Calculated properties

transition state of the gas-phase protolysis Ir(EtCp)(CO)2 + HCl → IrCl(CO)2 + EtCpH, singlet path; EtCpH: 1-ethylcyclopentadiene | ωB97X-D3(BJ) | H-C distance (forming bond): 1.28 Å | H-C Mayer bond order (forming bond): 0.57
Mo [Im-3m], C-Cl pair (interstitial C and Cl on Mo's site), 108-site supercell, 2.76 Å apart, sharing no host neighbours, C beside 5 Mo | RPBE on rescaled r2SCAN geometries (remark: not checked against measurements; the interaction reaches far, so further shells and periodic images may matter) | binding energy (positive if they attract): 0.219 eV
a-InGaO (In:Ga = 1:2), O atom (bonded to 2 In and 1 Ga; 3.91 Å from the defect) at interstitial H (charge +1; as a hydroxyl; nearest metals Ga at 2.2 Å, Ga at 2.4 Å, Ga at 2.5 Å, In at 2.9 Å and Ga at 3.3 Å) | LAK on r2SCAN geometries (remark: such values missed their lab check; a learned potential made the glass) | quadrupole coupling C_Q of ¹⁷O: 3.65 MHz
a-InZnO (In:Zn = 1:1), Zn atom (bonded to 4 O; 3.71 Å from the defect) at an O vacancy holding one H (charge +1; as H on metal; the missing O was bonded to 1 In and 2 Zn; nearest metals Zn at 1.8 Å, Zn at 1.9 Å, In at 2.4 Å, In at 3.4 Å and Zn at 3.5 Å) | HSE06 on r2SCAN geometries (remark: such values missed their lab check; a learned potential made the glass) | quadrupole coupling C_Q of ⁶⁷Zn: 16.1 MHz
sphalerite-type ZnS(110) with a 2:1 mix of molecular and dissociated (SH + H) H₂S, totaling one molecule per surface Zn, band of the S-H stretch of weakly hydrogen-bonded SH bonded to three Zn (one mode per cell) at the reacting site before the step S-H* + HfCl4 → S-HfCl3* + HCl, lateral cell size 1.2 nm² | rev-vdW-DF2 | harmonic wavenumber: 2442 cm-1
amorphous In₂O₃, O atom (bonded to 3 In; 2.64 Å from the defect) at an O vacancy holding one H (charge -1; as H on metal; the missing O was bonded to 3 In; nearest metals In at 1.7 Å, In at 1.9 Å, In at 2.2 Å, In at 3.3 Å and In at 3.7 Å) | DFT (r2SCAN) (remark: such values missed their lab check; a learned potential made the glass; the structure isn't a minimum in HSE06; it may ionize in a larger cell; metals trap two of the electrons, and in HSE06 such forms are almost never as stable as charge +1) | quadrupole coupling C_Q of ¹⁷O: 4.34 MHz | field-gradient asymmetry η: 0.76
monoclinic ZrO2 [P21/c], Mg on Zr's site next to a vacancy of O, charge -1, spin 1/2, on the O site with 3 Zr at a mean 2.09 Å, about C1 symmetry, nucleus: Zr with 6 O at 2.04 to 2.26 Å, with the most spin | hybrid DFT (HSE06) (remark: hardly checked against measurements for such a metal; much of the isotropic part may be the PAW potential's error; the isotropic part is numerically unsure by about 3 MHz; the orbital term is left out, and may be large; the isotropic part lacks core polarization) | isotropic ⁹¹Zr hyperfine coupling a: -96.5 MHz
the gas-phase ligand exchange AlH(CH3)2 + Si(CH3)3(N(CH3)2) → Al(N(CH3)2)(CH3)2 + SiH(CH3)3 | ωB97X-D3(BJ) | activation entropy at 298 K and 1 bar (from separated reactants, singlet path): -217.1 J/(mol K) | zero-point contribution to the activation enthalpy (from separated reactants, singlet path): 14.8 kJ/mol
rutile SnO2 [P42/mnm], Nb on Sn's site next to Zn on Sn's site, charge 0, spin 1/2, about Cs symmetry, nucleus: Sn with 6 O at 2.05 to 2.07 Å, 4.8 Å from the atom with the most spin, mean of 2 alike | r2SCAN on HSE06 geometries (remark: the isotropic part lacks core polarization) | isotropic ¹¹⁹Sn hyperfine coupling a: 21.7 MHz | axial ¹¹⁹Sn hyperfine coupling b (A∥ = a + 2b): -0.63 MHz
reaction Co(acac)2(g) + 4 Zn(C2H5)2(g) → Co(s) + 4 Zn(g) + 2 CH3CCH(g) + 8 C2H4(g) + 4 CO(g) + 7 H2(g), acac: acetylacetonate | optB88-vdW//rev-vdW-DF2 (remark: this method missed its lab check, putting depositions too far uphill) | electronic reaction energy: 17.02 eV | reaction free energy with each gas at 1 bar (200 °C): 1.87 eV | reaction free energy with each gas at 1 bar (300 °C): -0.83 eV | reaction free energy with each gas at 1 bar (400 °C): -3.52 eV
gaseous InMe2(OSiH3), name: dimethyl(siloxo)indium | G0W0@ωB97X-D3(BJ)//ωB97X-D3(BJ) (remark: not checked against measurements) | binding energy of occupied level 8 (counted from the highest, with levels of like energy grouped): 14.5 eV | binding energy of occupied level 9 (counted from the highest, with levels of like energy grouped): 17.2 eV | binding energy of occupied level 10 (counted from the highest, with levels of like energy grouped): 22.0 eV | binding energy of occupied level 11 (counted from the highest, with levels of like energy grouped): 22.0 eV | binding energy of occupied level 12 (counted from the highest, with levels of like energy grouped): 24.4 eV | binding energy of occupied level 13 (counted from the highest, with levels of like energy grouped): 24.8 eV
silicon-doped diamond (Fd-3m, 0.781% of C sites substituted, 1.4×10²¹ cm⁻³), neutral dopants in a periodic supercell, undoped r2SCAN lattice parameters, without SOC | TASK on r2SCAN geometries (remark: not checked against measurements) | band velocity relative to the undoped band's (corrected for the array's band folding, conduction band, at the level that one electron per dopant would reach): 1 | spectral weight kept by the unfolded band (conduction band, at the level that one electron per dopant would reach): 95 % | share of the band on Si (conduction band, at the level that one electron per dopant would reach): 1.5 % | share of the band on the replaced atom before doping (conduction band, at the level that one electron per dopant would reach): 0.8 %
ZB GaAs, defect pair of antisite As on the Ga sublattice and a Te-on-As substitution, minimum-energy configuration at every charge state | hybrid DFT (HSE06) | lowest principal value of the elastic dipole (positive if it expands the crystal) (charge +1, Fermi level at the valence band top): 5.5 eV | middle principal value of the elastic dipole (positive if it expands the crystal) (charge +1, Fermi level at the valence band top): 5.5 eV | highest principal value of the elastic dipole (positive if it expands the crystal) (charge +1, Fermi level at the valence band top): 10.0 eV
diffusion of the pair of substitutional Ti and a vacancy on Si sites along the Σ11 (113)[1-10] symmetric tilt grain boundary in fluorite CoSi2 | DFT (r2SCAN) (remark: not checked against measurements; a lower path may exist) | migration barrier (along [1-10]): 3.09 eV | migration barrier (along [33-2]): 3.48 eV | migration barrier in the easiest direction minus the bulk's: 0.96 eV | migration barrier in the easiest direction minus the bulk's, plus the segregation energy: -2.00 eV
hydroxylated α-cristobalite SiO₂(101) with 4.9 single silanols per nm², reaction O-InCl2* + Sb(SiMe3)3 → O-InCl(Sb(SiMe3)2)* + SiMe3Cl (ligand swap with a co-reactant; following O-H* + InCl3 → O-InCl2* + HCl; the grafted In is bonded to one O and one OH of the surface), 1.63 nm² slab cell | r2SCAN+rVV10 | zero-point correction to the activation barrier (from the adsorbed state): -0.02 eV | zero-point correction to the transition-state energy (relative to the separated reactants): -0.02 eV | zero-point correction to the adsorption energy before reaction: 0.00 eV | zero-point correction to the reaction energy (from the separated reactants to the separated products): 0.01 eV
gaseous FeCl(CO)3, name: tricarbonylchloroiron | binary-encounter-Bethe (BEB) theory on Hartree-Fock orbitals with an ωB97M-V threshold (remark: not checked against measurements; a ground state's spin is unsure) | total electron-impact ionization cross section at 10 eV: 0.0850 Å²
In-Ga-Zn oxide (amorphous, 3:1:2 metal atomic ratio), Ga atom (neighbours O at 1.86, 1.91, 1.98 and 2.13 Å; H at 1.66 Å; nearest metal Zn at 3.15 Å; 1.66 Å from the defect) at an O vacancy holding two H (charge 0; as two H on metals; the missing O was bonded to 2 In, 1 Ga and 1 Zn; nearest metals In at 2.0 Å, In at 2.2 Å, Ga at 2.3 Å, Zn at 2.8 Å and Ga at 3.3 Å) | DFT (r2SCAN) (remark: not checked against measurements; a learned potential made the glass; includes a lasting rearrangement of the glass; with the core hole its sign may differ) | initial-state Ga 1s binding-energy shift (relative to its element's mean in the defect-free film): 0.21 eV | initial-state Ga 1s binding-energy shift (relative to the same atom without the defect): 0.51 eV
product-side complex in the gas-phase protolytic ligand exchange PtF₆ + HCl → PtClF₅ + HF, triplet electronic state | PBE0-D3(BJ)//ωB97X-D3(BJ) (remark: not checked against measurements; strong spin-orbit coupling is left out) | enthalpy at 298 K relative to the separated reactants: -105.9 kJ/mol
V₂AlC [P6₃/mmc, #194], Sb diffusion via vacancies, on the Al sublattice, in a pair with one Al vacancy | DFT (r2SCAN) (remark: this method missed its lab check; diffusion in real samples may be far faster) | activation energy of diffusion with equilibrium vacancies (against bulk Al): 3.30 eV
Cu [Fm3̄m, #225], bismuth impurity atom on the (111) facet, unreconstructed stepped (332) slab, type-B close-packed step edge with a triangular microfacet, terraces 11.7 Å across, 7.6 Å of step per Bi atom | DFT-PBEsol (remark: the same calculation in r2SCAN+rVV10 missed its lab check; sensitive to the k-mesh) | binding energy to the step (from its best terrace site to its best step site, positive if it gathers at steps): 0.48 eV | change in the step energy per length (on moving the Bi from the terrace to the step): -63 meV/Å | log10 of the ratio of its best step site's occupancy to its best terrace site's (dilute Boltzmann estimate at 25 °C): 8.1 | log10 of the ratio of its best step site's occupancy to its best terrace site's (dilute Boltzmann estimate at 200 °C): 5.1 | log10 of the ratio of its best step site's occupancy to its best terrace site's (dilute Boltzmann estimate at 400 °C): 3.6
ZnTe [F4̄3m, #216], missing Zn atom, total magnetization (μB): 1 for q = -1, 0 for q = -2 | HISS + one-dimensional multiphonon theory with HSE06 coupling (remark: from an extrapolated curve; other routes probably dominate; such values missed their lab check badly, and real capture can be far faster) | direct multiphonon capture cross-section at 300 K (hole capture at charge -2): 1.2e-15 cm²
substrate-free 1L 2H-MoSe₂ with one I adatom | hybrid DFT (HSE06) (remark: such values missed their lab check) | transition level above valence band (0/-1): 1.21 eV | transition level below conduction band (0/-1): 0.77 eV | transition level relative to the vacuum level (0/-1): -4.51 eV
m-HfO₂, Rh-on-Hf substitution, charge -2, spin 1/2, about C1 symmetry, nucleus: O with 3 Hf at 2.07 to 2.12 Å, 2.81 Å from the atom with the most spin | hybrid DFT (HSE06) | principal ¹⁷O hyperfine value (smallest in size): -2.33 MHz | principal ¹⁷O hyperfine value (middle in size): -2.42 MHz | principal ¹⁷O hyperfine value (largest in size): -5.61 MHz | core-polarization part of the isotropic ¹⁷O hyperfine coupling: 0.49 MHz
α-GaN, defect pair of a Cd-on-Ga substitution and a Ge-on-Ga substitution, charge +1, spin 1/2, about C1 symmetry, nucleus: Ga with 4 N at 1.93 to 1.95 Å, 1.95 Å from the atom with the most spin, the higher in isotropic coupling's size of 2 such | PBEsol on HSE06 geometries | quadrupole coupling eQVzz/h of ⁶⁹Ga: 9.35 MHz | net spin on the atom (in its Voronoi cell): -0.001 electrons
In-Ga-Zn oxide (amorphous, 5:1:6 metal atomic ratio), Zn atom (neighbours O at 1.97, 1.97, 1.98 and 2.01 Å; nearest metal Zn at 2.84 Å; 2.41 Å from the defect) at interstitial H (charge +1; as a hydroxyl; nearest metals Zn at 2.4 Å, In at 2.5 Å, In at 2.6 Å, In at 2.7 Å and In at 3.0 Å) | LAK ΔSCF on r2SCAN geometries (remark: not checked against measurements; a learned potential made the glass; the structure isn't a minimum in HSE06; without the cell's charged background, about 0.2 eV higher per unit of positive charge) | core-level Zn 2p binding-energy shift (relative to its element's mean in the defect-free film): 0.27 eV
a-HfSiO₄, reaction Si-O + CH3OH → Si-OCH3 + H-O of one molecule with one Si-O bond, attack on the Si of one SiO4 unit, at a 1.59 Å bond selected for a low-lying product, leaving O shared by 1 Si and 1 Hf at an angle of 103° | r2SCAN+rVV10 (remark: barely checked against measurements; a learned potential made the glass; other bonds change too; probably about 0.2 eV too low, to judge by coupled cluster on molecules; the search is unsure in glasses with a metal; includes the molecule's move from another atom, where it may react more easily; leaves out any barrier to the bond's final parting) | activation barrier (from the molecule's lowest state beside the bond): 0.57 eV
reaction RhCp(CO)2* → RhCp(CO)* + CO* on Rh(211) precovered with 1.7 (Cp) per nm², simulation cell of 1.78 nm² in the surface plane | harmonic transition-state theory on r2SCAN+rVV10//rev-vdW-DF2 (remark: the same calculation in rev-vdW-DF2 missed its lab check on clean surfaces' barriers; the layer rearranges into a higher form than its reference, and a lower one may exist; the search may have missed a lower arrangement of the layer; the slab's lower magnetic state isn't used; may be too fast, as any rise to the separated fragments isn't counted) | log10 of the reaction probability per collision from the gas (300 °C, if the layer doesn't block it): 0.0
In-Ga-Zn oxide (amorphous, 4:1:1 metal atomic ratio), In atom (neighbours O at 2.11, 2.15, 2.25, 2.30 and 2.55 Å; H at 1.80 Å; nearest metal In at 3.15 Å; 1.8 Å from the defect) at an O vacancy holding one H (charge -1; as H on metal; the missing O was bonded to 4 In; nearest metals In at 1.9 Å, In at 1.9 Å, In at 2.2 Å, In at 2.7 Å and In at 3.9 Å) | HSE06 on r2SCAN geometries (remark: such values missed their lab check, which had only other elements; a learned potential made the glass; it may ionize in a larger cell; metals trap two of the electrons, and in HSE06 such forms are almost never as stable as charge +1) | quadrupole coupling C_Q of ¹¹⁵In: -314 MHz | field-gradient asymmetry η: 0.84
bare wz-ZnO(101̄0), ligand transfer O* + SOF2 → O-SOF* + F*, which hands F to a top Zn atom (originally bonded to 3 O), lateral cell area of 1.34 nm² | transition-state theory on r2SCAN+rVV10 (remark: not checked against measurements) | log10 of the rate of crossing the barrier in s⁻¹ (from the gas at 1 Torr, per free site, 350 °C): 4.1 | log10 of the rate constant of crossing the barrier in s⁻¹ (from the adsorbed state, 150 °C): 7.0 | log10 of the rate constant of crossing the barrier in s⁻¹ (from the adsorbed state, 250 °C): 7.9 | log10 of the rate constant of crossing the barrier in s⁻¹ (from the adsorbed state, 350 °C): 8.6
C [Fd3̄m, #227], substitutional Mg dopant, total magnetization (μB): 1 for q = -1, 0 for q = -2 | HISS (remark: such values missed their lab check) | relaxation energy (charge -1, from the geometry of charge -2): 0.18 eV | Huang Rhys factor (charge -1, from the geometry of charge -2): 1.8 | effective phonon energy (charge -1, along the -1/-2 configuration coordinate): 97 meV | relaxation energy (charge -2, from the geometry of charge -1): 0.19 eV | Huang Rhys factor (charge -2, from the geometry of charge -1): 1.8 | effective phonon energy (charge -2, along the -1/-2 configuration coordinate): 103 meV
In-Ga-Zn oxide (amorphous, 1:2:1 metal atomic ratio), Ga atom (bonded to 4 O; 3.16 Å from the defect) at an O vacancy (charge 0; the missing O was bonded to 1 In, 1 Ga and 1 Zn; nearest metals Ga at 1.7 Å, Zn at 1.7 Å, In at 2.9 Å, Ga at 3.1 Å and Ga at 3.2 Å) | HSE06 on r2SCAN geometries (remark: such values missed their lab check; a learned potential made the glass; includes a lasting rearrangement of the glass) | quadrupole coupling C_Q of ⁷¹Ga: -23.8 MHz
Li-Si codoped zincblende AlN with 2.08% and 4.17% of the cations replaced, respectively, cell and ions relaxed to zero stress, single Al₄₅Si₂LiN₄₈ SQS cell | DFT (r2SCAN) (remark: not checked against measurements) | lattice constant a: 4.365 Å